First-principles data

amorphous In-Ga oxide (In:Ga = 1:1), O atom (of a hydroxyl; neighbours In at 2.18 Å (which has 5 O), In at 2.18 Å (6 O), In at 2.39 Å (6 O); H at 0.976 Å; 0.98 Å from the defect) at interstitial H (charge +1; as a hydroxyl; nearest metals In at 2.5 Å, In at 2.6 Å, In at 2.7 Å, Ga at 2.8 Å and Ga at 2.8 Å), 1 eV broadening, energy scale calibrated to ZnO's measured peak; LAK with a full core hole on r2SCAN geometries (remark: not checked against measurements; a learned potential made the glass; includes a lasting rearrangement of the glass); peak cross-section of the O K-edge absorption (1st of 2 peaks) 1.37 Mb; peak cross-section of the O K-edge absorption (2nd of 2 peaks) 0.96 Mb
interstitial H near the interface of amorphous ZrO2 on amorphous Al2O3, 1.4 Å into the amorphous Al2O3 from interface 2, bonded to 1 O at charge +1, bonded to 1 Zr at charge -1; TASK (remark: one site in one model; includes a wider rearrangement of the stack; the H stays a proton, with its electrons on the stack's own atoms; its depth differs with its charge; the same calculation in HSE06 missed its lab check); effective correlation energy U (charge 0) -1.71 eV
Al₇BN₈ [Cm, No. 8], Sc substitutional on Al, chemically ordered alloy, 4b site, 4 N neighbors, mean bond length 1.90 Å; hybrid DFT (HSE06) (remark: the carriers may be the host's own; a charge may not be stable; a further charge may be stable); lowest stable charge -2 e
gaseous Si(OMe)3(Me-amd), name: (N,N'-dimethylacetamidinato)trimethoxysilane; ωB97M-V//ωB97X-D3(BJ); change in the cation's energy on relaxing from the neutral's geometry -0.47 eV
Co(CO)₃ + HBr → CoHBr(CO)₃ (gas phase, oxidative addition); ωB97X-D3(BJ) (remark: the path may end in a higher isomer of the product); reaction entropy at 298 K and 1 bar -132.5 J/(mol K); zero-point contribution to the reaction enthalpy 7.4 kJ/mol
Cu [Fm-3m], cleavage through a sheet of Si on Cu sites in the (100) plane, 3.92 Si per nm² or 1 per 4 primitive cells of the plane, neutral cell, cut between atomic planes 1.79 Å apart, with Si on the relaxed surface after cleaving; DFT (r2SCAN); Bader charge of Si -0.02 e; shortest Si-Cu distance 2.475 Å; height of Si above the outermost host atom -0.06 Å
the reaction SiHCl3* → SiHCl2* + Cl* on Si-terminated IrSi(011) (axes b < a < c) precovered with 7.6 Cl per nm², 1.57 nm² cell; r2SCAN+rVV10//rev-vdW-DF2 (remark: the same calculation in rev-vdW-DF2 missed its lab check on clean surfaces' barriers; the layer rearranges into a higher form than its reference, and a lower one may exist; the clean surface's value is doubtful); energy of the transition state less that on the clean surface, both relative to the gas 1.85 eV
CH₃C(CH₃)N on η2-CuAl(001) with mixed Al/Cu termination (cell axes ordered b < c < a); RPBE//rev-vdW-DF2 (remark: the same calculation in rev-vdW-DF2 missed its lab check); formation energy (against CH4(g), NH3(g) and H2(g)) 2.57 eV
bare WC(0001), ending in W, ordered monolayer of the thiol C8H18S (R-SH → RS* + ½ H2, R = octyl); r2SCAN+rVV10 on rev-vdW-DF2 geometries (remark: this kind of calculation missed its lab check); packing density with the lowest energy per molecule (out of 3.9, 4.55 and 5.47) 3.90 molecules/nm²
wurtzite AlN with 8.33% of the anions replaced by As, stress: 0, cell: Al₄₈N₄₄As₄, polarization reversal path: lowest found without constraints, formula units switched: 48; HSE06 on r2SCAN+rVV10 geometries; computed band gap (at the transition state) 3.9 eV
the reactant complex of the gas-phase abstraction Ta((CH3)3CN)(N(CH3)2)3 + OH → Ta((CH3)3CN)(CH3NCH2)(N(CH3)2)2 + H2O, doublet; r2SCAN-D4//ωB97X-D3(BJ) (remark: not checked against measurements); enthalpy at 298 K relative to the separated reactants -227.5 kJ/mol
a-In–Ga–Zn–O with cation ratio In:Ga:Zn = 1:3:6, Zn atom (bonded to 4 O at 1.94 to 2.03 Å), no defects, quench #8; r2SCAN with semicore states (remark: such values missed their lab check; a learned potential made the glass); quadrupole coupling C_Q of ⁶⁷Zn 20.9 MHz
amorphous Ga-Zn oxide (Ga:Zn = 5:1), O atom (neighbours Ga at 1.86 Å (which has 5 O), Ga at 1.87 Å (5 O), Ga at 2.06 Å (5 O), Zn at 2.43 Å (5 O)), defect-free, quenched sample 5; r2SCAN ΔSCF (remark: not checked against measurements; a learned potential made the glass); core-level O 1s binding-energy shift (relative to its element's mean in the defect-free film) -0.24 eV
Al on Zr's site in a stack of amorphous ZrO2 between TiN(001) electrodes with 5.2 more O per nm², 2.5 Å from the electrode's outer plane at interface 1, at a site bonded to 1 N + 6 O, 8.6×10¹³ per cm²; DFT (PBEsol) (remark: one site in one model); number of Bader electrons that the electrode gains from the defect -0.35; Bader charge of the Al atom 2.52 e
gaseous CoFCl(tmeda), name: chlorofluoro(tetramethylethylenediamine)cobalt; binary-encounter-Bethe (BEB) theory on G0W0 levels//ωB97X-D3(BJ) (remark: not checked against measurements); total electron-impact ionization cross section at 10 eV 0.174 Å²; total electron-impact ionization cross section at 12 eV 0.990 Å²; total electron-impact ionization cross section at 15 eV 3.26 Å²; total electron-impact ionization cross section at 20 eV 8.93 Å²; total electron-impact ionization cross section at 30 eV 18.1 Å²; total electron-impact ionization cross section at 50 eV 26.5 Å²
monoclinic HfO₂, space group P21/c, with Sn substituted on 6.25% of the cation sublattice, epitaxial constraint: polar phase (111), biaxial strain 0%, orientation of lowest energy for this phase, 1 SQS, Hf₃₀Sn₂O₆₄; DFT (r2SCAN) (remark: not checked against measurements; the monoclinic phase is strongly distorted); energy relative to the polar Pca21 film 8.6 meV per formula unit
low-cristobalite SiO₂(101) (single-silanol coverage: 4.9 nm⁻²), band of the bend of OH bonded to Hf and Si (one mode per cell) at the reacting site after the step Si-O-H* + HfCl4 → Si-O-HfCl3* + HCl (earlier: SiCl4 binds at O-H and loses Cl as HCl, then H2O replaces the grafted group's Cl with OH, releasing HCl (three times)), lateral cell size 1.6 nm²; DFT (PBEsol) (remark: not checked against measurements; the product may have lower forms); infrared intensity (per cell, field normal to the surface) 230 km/mol
(100)-oriented t-HfO₂ (P42/nmc) between two iridium (110) electrodes shorted together, 8 cation planes thick, clamped to the polar phase's lattice, pseudocubic indices, fourfold axis in the plane along the polar phase's long axis, fcc Ir strained to fit the film, abrupt single-domain model, at the narrower of its two interfaces; r2SCAN+rVV10 (remark: not checked against measurements; the film reconstructed here); areal density of contacts from the film's O to the electrode's Ir 7.6 per nm²; shortest length of contacts from the film's O to the electrode's Ir 2.00 Å; mean length of contacts from the film's O to the electrode's Ir 2.04 Å; areal density of contacts from the film's Hf to the electrode's Ir 15.3 per nm²; shortest length of contacts from the film's Hf to the electrode's Ir 2.77 Å; mean length of contacts from the film's Hf to the electrode's Ir 3.15 Å
Si(OSiH₃)F₂-OSiH₃ cluster model of SiO₂ at the fourth transition state of its aqueous Si-O bond cleavage by HF₂⁻, 2 further explicit waters, etchant at 1 mol/L, associative path; at this point: Si-O breaks; ωB97M-V/SMD//B3LYP-D4; Si-O Wiberg bond order (bond to the leaving group) 0.06; intrinsic atomic orbital charge on the central Si 2.03 e; intrinsic atomic orbital charge on the leaving O -0.91 e
amorphous In-Ga-Zn oxide (In:Ga:Zn = 2:1:1), In atom (neighbours O at 2.08, 2.11, 2.12, 2.13 and 2.17 Å; nearest metal Zn at 2.96 Å; 2.32 Å from the defect) at an O vacancy (charge +2; the missing O was bonded to 2 In and 1 Ga; nearest metals In at 2.0 Å, In at 2.3 Å, Ga at 2.5 Å, In at 3.1 Å and In at 3.4 Å); HSE06 on r2SCAN geometries (remark: such values missed their lab check, which had only other elements; a learned potential made the glass; includes a lasting rearrangement of the glass); quadrupole coupling C_Q of ¹¹⁵In 271 MHz; field-gradient asymmetry η 0.64
interstitially incorporated La in amorphous SnO₂, EF = (E_VBM + E_CBM)/2; DD-PBE0 on r2SCAN geometries (remark: not checked against measurements; a learned potential made the glass); most stable charge state 3 e
Co on Ti sites of the (101) twin boundary in the C54 polymorph of TiSi₂, 1.24 solutes/nm², a < b < c setting; DFT (r2SCAN) (remark: not checked against measurements); segregation energy from the same sort of site in bulk TiSi2 (negative if bound) (most stable site) -0.14 eV
gas-phase dissociative electron attachment e⁻ + GaCl2(hmds) → GaCl(hmds)⁻ + Cl, hmds: bis(trimethylsilyl)amido; PBE0-D3(BJ)//ωB97X-D3(BJ) (remark: not checked against measurements); thermochemical threshold energy at 0 K 1.76 eV
bare GaAs(111)B surface in its (2×2) phase, reaction SiH4(g) → SiH3* + H* (dissociative adsorption) at two atoms of one trimer (bare As and bare As), 1.66 nm² slab cell; ωB97M-V//r2SCAN+rVV10 (remark: not checked against measurements); adsorption energy before reaction (negative if bound) -0.31 eV
HCOOH(ads) on clean Ni(111), molecular adsorbate, areal density 1.20 nm⁻²; r2SCAN+rVV10; net Bader charge on the adsorbate -0.06 e; work function change on adsorption -0.77 eV; magnitude of the adsorbate's Hirshfeld spin moment 0.01 μB
zinc blende Al0.67Sc0.33N with Mg on 4.17% of the cation sites and Si on 4.17% of the cation sites, stress-free, one quasi-random Al28Sc16Si2Mg2N48 cell; DFT-LDA (remark: not checked against measurements); lattice constant a 4.498 Å
TS2 (AlCl₂(H₂O)-NH₂ + H₃PO₄, Al–N cleavage, AlN cluster model, aq.), 3 further explicit waters, etchant at 1 mol/L, a path on which the metal first binds the new group; at this point: 3 H transfers; ωB97M-V/SMD//B3LYP-D4; Al-N Wiberg bond order (bond to the leaving group) 0.39; intrinsic atomic orbital charge on the central Al 1.20 e; intrinsic atomic orbital charge on the leaving N -0.80 e
In-Zn-O in the amorphous phase (In:Zn at. ratio 1:3), O atom (bonded to 2 In and 1 Zn at 1.93 to 2.10 Å), no defects, quench #5; LAK on r2SCAN geometries (remark: such values missed their lab check; a learned potential made the glass); quadrupole coupling C_Q of ¹⁷O 5.06 MHz
amorphous In-Zn oxide (In:Zn = 5:1), In atom (bonded to 6 O; 3.04 Å from the defect) at interstitial H (charge +1; as a hydroxyl; nearest metals Zn at 2.4 Å, In at 2.6 Å, In at 2.7 Å, In at 3.0 Å and In at 3.1 Å); DFT (r2SCAN) (remark: such values missed their lab check, which had only other elements; a learned potential made the glass); quadrupole coupling C_Q of ¹¹⁵In 138 MHz; field-gradient asymmetry η 0.55
In-Zn-O in the amorphous phase (In:Zn at. ratio 1:2), Zn atom (bonded to 4 O; 2.37 Å from the defect) at interstitial H (charge -1; as a hydroxyl; nearest metals Zn at 2.4 Å, Zn at 2.4 Å, In at 2.6 Å, In at 2.7 Å and Zn at 2.7 Å); DFT (r2SCAN) (remark: not checked against measurements; a learned potential made the glass; it may ionize in a larger cell; metals trap two of the electrons, and in HSE06 such forms are almost never as stable as charge +1; includes a lasting rearrangement of the glass; without the cell's charged background, about 0.2 eV higher per unit of positive charge; with the core hole its sign may differ); initial-state Zn 1s binding-energy shift (relative to its element's mean in the defect-free film) 0.13 eV; initial-state Zn 1s binding-energy shift (relative to the same atom without the defect) -0.01 eV
corundum (alumina), interstitial Rh atom, ground-state configuration in each charge state; DFT (r2SCAN) (remark: not checked against measurements); transition level above valence band (+2/+1) 3.13 eV; pressure coefficient of the transition level's height above the valence band (+2/+1) 1 meV/GPa; pressure coefficient of the transition level's depth below the conduction band (+2/+1) 49 meV/GPa
bare W(110) slab, C atom (in C2H6In; bonded to 3 H and In; one of 2 alike) of the adsorbed product of the step InMe3 → InMe2* + Me*, surface concentration Γ = 0.88 nm⁻²; RPBE ΔSCF on r2SCAN+rVV10 geometries (remark: not checked against measurements; the product may have lower forms); core-level C 1s binding-energy shift (relative to C bonded to 3 H and In in gaseous InMe3, after adding the adsorbate-free surface's work function) -1.61 eV